Simulation summary

We ran r2SCAN+rVV10 and HSE06 on C14H24Cl12MnN8Nb6 (Fm-3m) and found that its electronic dielectric constant is 3.34, its ionic part of the relative permittivity is 1.23, its optical index n is 1.83, its birefringence Δn is 0.000, its below-gap reflectance is 0.086 and its electronic polarizability αe is 94.9 Å³ per formula unit.